Tsu-Esaki tunnelling with the PBEsol/HSE06 barrier and PBEsol band mass run on TiN-gated HfO2/SiO2 (t_HfO2 = 2.4 nm, t_SiO2 = 0.7 nm, Al ×1 and Zr ×2 in cap plane, VO ×3 in O plane, vacancy ×4 in contact plane, O ×2 in 2nd plane) finished: log10 of the gate leakage current density = -4.36 A/cm²
Tsu-Esaki tunnelling with the PBEsol/HSE06 barrier and PBEsol band mass run on TiC/HfO2 (2.9 nm)/SiO2 (0.4 nm) stack with 3 N in the O plane, 4 Ga in the contact plane and 3 B in the second plane finished: log10 of the gate leakage current density = -7.79 A/cm²